Calculated properties

1. MgSc₂Zr₂N₅ (I4/mmm): DFT (PBEsol) average volume per atom 11.3 Å³/atom
2. lithium strontium germanate (I4̄2m): r2SCAN meta-GGA average volume per atom 11.7 Å³/atom